First-principles data

Task: estimate the r²SCAN+U result for the (11-20) surface plane of CoYSr3O6 (space group R-3c, rhombohedral) (outermost layer 2 Sr, subsurface 2 O).
Answer: tensile surface stress averaged over directions 0.9 N/m

Task: estimate the r²SCAN+rVV10 result for the (110) surface plane of Sn3MgTe4 (space group P4/mmm, tetragonal) (outermost layer Sn3MgTe4, subsurface Sn3MgTe4).
Answer: tensile surface stress averaged over directions -0.2 N/m

Q: What does r2SCAN give for the (110) surface plane of AlPt2Ca2 (space group C2/c, monoclinic) (outermost layer Ca, subsurface Pt)?
A: The tensile surface stress averaged over directions is 1.0 N/m.

Q: What does r2SCAN give for the (101) surface of Ir2ZnB2 (space group I4/mmm) (ending in half a plane of Zn over B)?
A: The tensile surface stress averaged over directions is 3.3 N/m.

Q: What does r²SCAN+rVV10 give for the (10-11) surface plane of YbCsS2 (space group R-3m, rhombohedral) (outermost layer a half-occupied layer of Cs, subsurface S)?
A: The tensile surface stress averaged over directions is 0.5 N/m.

Q: What does r2SCAN give for the (110) surface plane of Fe4Zr4Si7 (space group I4/mmm, tetragonal) (outermost layer a half-occupied layer of Si, subsurface a half-occupied layer of Fe, a half-occupied layer of Si and 2 Si)?
A: The tensile surface stress averaged over directions is 0.4 N/m.

Q: What does r2SCAN give for the (001) surface of Sr2Ti2O5 (space group P4/mmm) (ending in half a plane of Sr over 2 O)?
A: The tensile surface stress averaged over directions is 0.3 N/m.

Q: What does r2SCAN give for the (10-1) surface plane of In5Co2Zr4 (space group P2/m, monoclinic) (outermost layer In, subsurface In)?
A: The tensile surface stress averaged over directions is 0.8 N/m.